crystal & system & functional & remark & result \\
\hline
bare (0001) β-Si₃N₄ & Si atom (in Cl4Si2; bonded to 3 Cl and Si, and to N of the surface) of reacted Si2Cl6 (split into Cl4Si2 (on N and Si) and 2 × Cl (on Si)), 0.67 nm⁻² coverage & r2SCAN ΔSCF on r2SCAN+rVV10 geometries & its lab check passed, but had no case like this; the surface is metastable, as it has a lower form; other products may be lower & EB(Si 2p3/2) (adsorbate-free surface E_vac = 0, calibrated to one experimental line) 108.45 eV; Si 2p3/2 BE shift from the substrate signal 1.65 eV; Si 2p3/2 core-level shift excluding final-state screening, relative to the same line of the substrate 2.04 eV; final-state (screening) contribution to the Si 2p3/2 binding energy shift from the substrate line -0.39 eV \\
clean, dimerized Si₀.₅Ge₀.₅(100) with p(2x2) dimer buckling & surface Si atom (bonded to Si and 2 Ge, and to O of the adsorbate; 0.5 Å below the adsorbate-free surface's top heavy atom) beside intact adsorbed O3, 0.82 nm⁻² coverage & PBEsol ΔSCF on r2SCAN+rVV10 geometries & one random arrangement of the alloy; at best metastable, as a reacted form is lower & EB(Si 2p3/2) (adsorbate-free surface E_vac = 0, calibrated to one experimental line) 104.63 eV; Si 2p3/2 BE shift from the substrate signal 0.34 eV \\
Si(110), with one H on each top Si atom & surface Si atom (bonded to H and 3 Si; 2.0 Å below the adsorbate-free surface's top heavy atom) beside intact adsorbed RuO4, coverage 0.80 per nm² & r2SCAN ΔSCF on r2SCAN+rVV10 geometries & its lab check passed, but had no case like this; at best metastable, as a reacted form is lower; a bond of the surface opens & EB(Si 2p3/2) (adsorbate-free surface E_vac = 0, calibrated to one experimental line) 104.17 eV; Si 2p3/2 BE shift from the substrate signal 0.29 eV; Si 2p3/2 core-level shift excluding final-state screening, relative to the same line of the substrate 0.17 eV; final-state (screening) contribution to the Si 2p3/2 binding energy shift from the substrate line 0.12 eV \\
amorphous SiO₂ after drying, with 1.4 free OH/nm² and exposed, strained Si centers & Si atom (bonded to 2 H and 2 N) of intact adsorbed SiH2(NEt2)2, 0.69 nm⁻² coverage & r2SCAN ΔSCF on r2SCAN+rVV10 geometries & its lab check passed, but had no case like this; one small patch, and a learned potential made the glass; the surface is metastable, as it has a lower form; at best metastable, as a reacted form is lower & EB(Si 2p3/2) (adsorbate-free surface E_vac = 0, calibrated to one experimental line) 107.48 eV; Si 2p3/2 BE shift from the substrate signal -1.33 eV; Si 2p3/2 core-level shift excluding final-state screening, relative to the same line of the substrate -0.76 eV; final-state (screening) contribution to the Si 2p3/2 binding energy shift from the substrate line -0.57 eV \\
clean 4H-SiC (11-20) & surface Si atom (bonded to 3 C, and to C of the adsorbate; 0.1 Å below the adsorbate-free surface's top heavy atom; Si-C 1.80 to 1.94 Å, Si-adsorbate C 1.88 Å) beside intact adsorbed aniline, 0.93 nm⁻² coverage & HSE06 ΔSCF on r2SCAN+rVV10 geometries & - & EB(Si 2p3/2) (adsorbate-free surface E_vac = 0, calibrated to one experimental line) 104.76 eV; Si 2p3/2 BE shift from the substrate signal -0.81 eV \\
clean MgO(100) slab & Si atom (bonded to 3 H and N, and to O of the surface) of intact adsorbed SiH3(NMe2), 0.71 nm⁻² coverage & r2SCAN ΔSCF on r2SCAN+rVV10 geometries & its lab check passed, but had no case like this & EB(Si 2p3/2) (adsorbate-free surface E_vac = 0, calibrated to one experimental line) 105.35 eV \\
amorphous HfO₂ with 6.7 F atoms/nm² & Si atom (bonded to 4 F, and to O of the surface) of intact adsorbed SiF4, 0.84 nm⁻² coverage & PBEsol ΔSCF on r2SCAN+rVV10 geometries & its lab check passed, but had no case like this; one small patch, and a learned potential made the glass; the surface is metastable, as it has a lower form; a bond of the surface opens & EB(Si 2p3/2) (adsorbate-free surface E_vac = 0, calibrated to one experimental line) 109.15 eV \\